First-principles data

Task: estimate the r2SCAN+rVV10 result for a Cl atom (in ClHSi; bonded to Si) of reacted SiH3Cl (split into ClH2Si (on Co) and H (on Co)) on adsorbate-free Co(0001) (coverage = 1.19/nm2) (remark: other products may be lower).
Answer: Cl–Si bond length 2.04 angstrom and perpendicular height above the outermost heavy atom of the adsorbate-free substrate 3.8 angstrom

Q: What does r2SCAN+rVV10 give for a Cl atom (bonded to Si; accepting 2 H bonds from O) of intact adsorbed SiH3Cl on amorphous HfO2 with 6.7 OH groups/nm² (coverage = 0.84/nm2) (remark: one small patch, and a learned potential made the glass; at best metastable, as a reacted form is lower)?
A: The Cl–Si bond length is 2.28 angstrom, the d_min(H···A) for H-bonds accepted from O is 2.33 angstrom and the perpendicular height above the outermost heavy atom of the adsorbate-free substrate is 0.6 angstrom.